- Ni$_{3}$Si [Pm-3m], B interstitial, under 1 bar each of B2H6 and H2, if no compound forms: r²SCAN+rVV10 on rescaled r²SCAN geometries (remark: not checked against measurements) log10 of the solubility in B atoms per host atom (100 °C) -7.0
- RuSi [Pm-3m], B interstitial, under 1 bar each of B2H6 and H2, if no compound forms: PBEsol on rescaled r²SCAN geometries (remark: not checked against measurements) log10 of the solubility in B atoms per host atom (100 °C) -29.6, log10 of the solubility in B atoms per host atom (400 °C) -14.2, log10 of the solubility in B atoms per host atom (800 °C) -6.9